BaAgZn (P$\bar{6}$m2)
functional: DFT (r2SCAN)
average volume per atom: 29.0 Å³/atom

Zr$_{3}$Mn$_{8}$Al (P3m1)
functional: DFT (r2SCAN)
ρ$_{calc}$: 6.47 g/cm³
decomposition energy (negative if stable): 41 meV per atom
cohesive energy of the solid: 4.03 eV atom⁻¹
total DOS at the Fermi energy: 0.66 per eV per atom

Mg$_{3}$NiGa$_{3}$ (C2/m)
functional: DFT (r2SCAN)
formation energy: -0.23 eV atom⁻¹

TaWB(061) slab (Cmcm)
functional: DFT (r2SCAN)
work function: 4.78 eV

Lu$_{7}$Bi$_{8}$RuO$_{32}$ (P1)
functional: B3LYP
theoretical band-gap energy: 0.00 eV

URhGa (P$\bar{6}$2m)
functional: DFT (r2SCAN)
average volume per atom: 18.8 Å³/atom

ZnBeSi$_{2}$N$_{4}$ (I$\bar{4}$)
functional: hybrid DFT (HSE06)
theoretical direct band gap: 4.97 eV

Zr$_{3}$Al$_{3}$C$_{5}$ (P6$_{3}$/mmc)
functional: r2SCAN, harmonic
minimum optical phonon frequency at q = 0 (r2SCAN, imaginary given as negative): 60 cm-1
highest q = 0 phonon frequency from the analytic part of the r2SCAN dynamical matrix: 790 cm-1
lowest cell-doubling phonon frequency (r2SCAN, negative if imaginary): -54 cm-1
frequency of the leading phonon instability in r²SCAN (negative, 0 if no mode is unstable): -54 cm-1
maximum phonon wavenumber at the r2SCAN level: 816 cm-1

ZrRu2 (P63/mmc), (10-10) surface
functional: DFT (r2SCAN)
work function: 3.83 eV

double perovskite Ba$_{2}$MgTeO$_{6}$
functional: Slack's formula on r2SCAN's elastic constants
Slack-model lattice thermal conductivity κ$_{L}$ at 300 K: 15.7 W/m-K

ZrIrSn (P$\bar{6}$2m)
functional: DFT (PBEsol)
formation energy: -0.76 eV atom⁻¹

La$_{5}$Nb$_{2}$O$_{12}$ (C2/m)
functional: DFT (r2SCAN)
bulk elastic modulus: 141 GPa